| Crystal | Symmetry | Case | Functional | Remark | Result |
|---|---|---|---|---|---|
| c-Si | - | Al–S defect pair (AlSi–SSi), net spin 0 μB at charge +1 and 1 μB at charge 0 | r²SCAN | such values missed their lab check | full width at half maximum of the emission band at 0 K for electron capture at charge +1 0.04 eV; PL FWHM (0 K, hole capture, initial charge 0) 0.16 eV |
| monoclinic HfO2 | P21/c | Ti on Hf's site next to interstitial N, net spin 0 μB at charge +1 and 1 μB at charge 0, in a metastable form at charge +1 | HISS | a lower electronic state was found; one charge is never the lowest (negative U); such values missed their lab check | full width at half maximum of the emission band at 0 K for electron capture at charge +1 0.59 eV |
| 4H-SiC | P63mc | Mg on Si's site next to interstitial F, on the hexagonal site of Si, net spin 1 μB at charge -2 and 0 μB at charge -3 | HISS | one charge is never the lowest (negative U); the pair isn't bound at some charges; such values missed their lab check | PL FWHM (0 K, hole capture, initial charge -3) 0.46 eV |